Q: What does r²SCAN+rVV10 give for ScAlCO (R-3m)?
A: The calculated density is 3.59 g cm⁻³, the energy relative to competing phases is 15 meV per atom and the cohesive energy per atom is 6.58 eV atom⁻¹.

Q: What does DFT-PBEsol give for a (10-12) slab of NiAs-type ScTe (P6_3/mmc)?
A: The work function φ is 3.32 eV.

Q: What does the study of adsorption in HSE06 (starting from r²SCAN's structures) give for a (110) slab of Ga4GeSb2Te (I-4) (slab: large) (remark: at this coverage)?
A: The E_ads(H) from HSE06 is 0.06 eV.

Task: estimate the r²SCAN+rVV10 result for Mg3Hg12TiS16 (I-43m).
Answer: shear modulus G 12 GPa and Young's modulus of elasticity 35 GPa

Q: What does DFT (r2SCAN) give for Hf2CuAl3 (R-3m)?
A: The mean atomic volume is 16.4 Å³/atom.

Q: What does DFT (r2SCAN) give for Na2Pt3Sb (R-3m)?
A: The net spin moment is 0.00 Bohr magnetons per atom.

Q: What does DFT (r2SCAN) give for hexagonal YPdAl (P-62m)?
A: The formation energy is -0.90 eV atom⁻¹.

Q: What does hybrid DFT (HSE06) give for Sr2OF2 (P4_2/mcm)?
A: The computed energy gap is 2.98 eV.

Task: estimate the DFT (r2SCAN) result for a (113) slab of Zr2FeGa8 (P4/mmm).
Answer: work function φ 4.43 eV

Task: estimate the DFT (r2SCAN) result for Ra8ZrTi7O24 (I4mm).
Answer: computed energy gap 2.20 eV

Q: What does the study of doping limits (r²SCAN, against HSE06's band edges) give for KBi2CuS4 (Cmc21)?
A: The CBM energy minus n-type Fermi-level pinning energy is 0.399 eV.

Q: What does r²SCAN+rVV10 give for Mg8Cd16Zn7CoSe32 (I-4)?
A: The shear modulus G is 18 GPa and the Young's modulus of elasticity is 49 GPa.

Q: What does r²SCAN+U with independent particles and HSE06's gap, at 589 nm give for MnB2O4 (P2_1/c) (gap: HSE06, wavelength: 589, thickness: 500)?
A: The n at 589 nm (for ħω < direct E_g) is 1.77 and the birefringence at 589 nm (if below the direct band gap) is 0.021.

Measurements on AgAlGeSe4 (phase not stated) find an optical gap of 2.02 eV (298 K).
Q: What does G0W0 with spin-orbit coupling give for AgAlGeSe4 (I-4)?
A: The computed energy gap is 2.67 eV.

Task: estimate the DFT (r2SCAN) result for MgZr2N3 (C2/m).
Answer: formation energy -1.71 eV atom⁻¹

Q: What does r²SCAN, against HSE06's band edges give for Au on the Zn site in MgZn7O8 (P3m1)?
A: The donor level below the CBM is 1.94 eV, the acceptor ionization energy ΔE_A from the valence band edge is 1.78 eV and the energy separation between the deepest defect level and the nearest band edge is 1.04 eV.